Y3BiO2S4 (Cm, no. 8) | r2SCAN+D3(BJ) | mean electronic relative permittivity: 7.125 | long-wavelength refractive index (mean over directions): 2.669
Ca6HfSe5S3 (Fmm2, no. 42) | r2SCAN+D3(BJ) | mean electronic relative permittivity: 5.049 | long-wavelength refractive index (mean over directions): 2.247
KNaLiVTe4 (I-4, no. 82) | r²SCAN (remark: doubtful) | mean electronic relative permittivity: 7.378 | long-wavelength refractive index (mean over directions): 2.716
ordered LiI0.25Cl0.25Br0.5 (I-4, no. 82) | r2SCAN+D3(BJ)-ATM | mean electronic relative permittivity: 2.758 | long-wavelength refractive index (mean over directions): 1.661 | birefringence (extraordinary less ordinary index): 0.000
Ir2SbAsSe2 (P21, no. 4) | N12 | mean electronic relative permittivity: 17.97 | long-wavelength refractive index (mean over directions): 4.239
YLuTa2O8 (C2) | PBEsol | mean electronic relative permittivity: 4.760 | long-wavelength refractive index (mean over directions): 2.182
Sr2ZrPbO6 (R3, no. 146) | r²SCAN (remark: doubtful) | mean electronic relative permittivity: 4.528 | long-wavelength refractive index (mean over directions): 2.128 | birefringence (extraordinary less ordinary index): -0.035
HgSc2Se2Te2 (C2), -1.5% biaxial strain in the (001) plane | PBEsol (remark: doubtful) | mean electronic relative permittivity: 8.716 | long-wavelength refractive index (mean over directions): 2.952